Simulation summary

According to DFT (r2SCAN), TiV2AlC2 in P6_3/mmc, no. 194 has a ΔHf of -0.77 eV/atom. At the DFT (r2SCAN) level, W3TaSi8 in Cmmm shows a N(E) within ~0.4 eV of EF of 0.189 states/eV per atom. At the DFT (r2SCAN) level, monoclinic ferric niobate in P2/c, no. 13 (+2% biaxial (001) strain at constant perpendicular cell length) shows a max. atomic spin moment ms of 4.132 Bohr magnetons, a strain energy of 10.78 meV atom⁻¹ and a mean in-plane stress σ∥ (positive = tensile) of 8.088 GPa. At the hybrid DFT (HSE06) level, carbon in C2/m, no. 12 (+1% strain along [100], no Poisson relaxation) shows a calculated Eg (direct) of 6.079 eV and a hole eff. mass (directional harmonic avg.) of 0.497 mₑ. Experiment gives C (diamond, Fd-3m) a hole mass of 1.1 m_e (single crystal, 1e+16 carriers per cm³, 300 K, type IIb, p-type, optical). Experiment gives unstrained C (diamond, Fd-3m) a smallest direct gap of 7.3 eV. According to DFT (r2SCAN), LiTaOsSn in F-43m has a ΔHf of -0.33 eV/atom. According to GFN1-xTB (tight binding), Ru9Pt in P-6m2, no. 187 (remark: without LO-TO splitting) has a maximum zone-center phonon frequency (no LO-TO splitting) of 230 cm⁻¹. According to DFT (PBEsol), moly disilicide in Cmcm, no. 63 has a calculated Eg of 0.00 eV. According to DFT (PBEsol), Fe6GaTl in P4/mmm (+1.5% biaxial strain in the (001) plane) has a net magnetization of 1.75 Bohr magnetons per atom.